Simulation summary

OH-terminated a-InGaZnO₄, reconstructed, with 3.4 Cl/nm² substituted for OH, recoil ejection of Zn from the surface, kick along the outward normal to the Zn atom, which has 3 Zn-O and 1 Zn-Cl bonds to the surface and lies 1.79 Å below the highest atom, 1.16 nm² cell at 0 K, one trajectory after a recoil of 14.59 eV, the departing fragment being the kicked atoms with any ligands that hung on them, less any that have broken away | r2SCAN molecular dynamics (remark: a learned potential made the glass) | magnetic moment within the departing fragment's atomic spheres at 8.22 fs 0.00 μB | magnetic moment within the departing fragment's atomic spheres at 16.91 fs 0.00 μB | magnetic moment within the departing fragment's atomic spheres at 24.41 fs 0.00 μB | magnetic moment within the departing fragment's atomic spheres at 33.41 fs 0.00 μB | magnetic moment within the departing fragment's atomic spheres at 43.91 fs 0.00 μB | magnetic moment within the departing fragment's atomic spheres at 54.41 fs 0.00 μB